## B6N3AsP2 in P31m, no. 157
PBEsol0 results
remark: doubtful: it includes the strain energy of another functional's geometry
ΔE_mix vs. P3m1 B2NP and P3m1 B2NAs: -1.213 meV per atom

## Ni2GeSi(100) in P21, no. 4, 9.2 Å film
LDA results
remark: doubtful: it includes the strain energy of another functional's geometry
surface formation energy: 1.02 J m⁻²

## NaAg3I4 in P-43m, no. 215
RPBE results
harmonic mean of the directional hole effective masses: 0.730 m₀
modulus of rigidity (Hill average): 3.66 GPa
aggregate Young's modulus Y (VRH): 10.23 GPa
ω_max(Γ) of the simulation cell: 144.7 cm^-1
ΔE_mix vs. F-43m AgI and F-43m NaI: 1.988 meV per atom

## SbGaSe2Te in R3m, sheet, 2 layers
PBE+D4 results
remark: doubtful
DOS within ~0.2 eV of EF: 0.163 states/eV per atom

## GeSb2Se2Te2 in Cm
HSE results
remark: doubtful: the step to a band edge, which was taken from another method's bands, may not hold here
calculated band gap: 0.27 eV

## TaW2CN2(010) in Amm2, no. 38, 4.4 Å film
GGA-PBE results
DOS within ~0.2 eV of EF: 0.940 states/eV per atom

## RuNiSi4(101) in P4/mmm, no. 123, 12.8 Å film
PW91 results
work function φ: 4.93 eV

## LiCoPO4(100) in I-4, no. 82, 11.9 Å film
GGA-PBEsol results
valence band maximum below the vacuum level: 5.63 eV

## Zr4Co7Ge6 in Im-3m, no. 229, hafnium substitutional on zirconium, 1 in 8
rev-vdW-DF2 results
remark: doubtful: it includes the strain energy of another functional's geometry
substitution energy: 0.13 eV

## LiSr2ReO6 in I4/m
GGA-PBEsol results
formation energy: -2.42 eV atom⁻¹

## MgZnO2 in P3m1, no. 156, neutral magnesium on the zinc site (site 1 of 2), 32-atom cell, from the pure elements
PW91 results
remark: doubtful: it includes the strain energy of another functional's geometry
energy of formation: -2.47 eV

## Cu2Al3 in P-3m1, (0001) surface, 10.0 Å film
EAM (force field) results
surface formation energy: 0.99 J m⁻²

## AgPS3 in C2/m, (110) surface, 22.6 Å film
GGA-PBE results
valence band maximum below the vacuum level: 5.68 eV

## RbThCuS3 in Cmcm, neutral Cu vacancy, 36-atom cell, from the pure elements
GGA-PBEsol results
energy of formation: 1.61 eV

## Zn3CdTe3Se in R3m, no. 160
optB88-vdW results
remark: doubtful: it includes the strain energy of another functional's geometry
ΔE_mix vs. P-43m Zn3CdTe4 and P-43m Zn3CdSe4: 15.03 meV per atom

## YAuZn4(11-20) in P6/mmm, no. 191, 6.6 Å film
GGA-PBE results
work function φ: 4.07 eV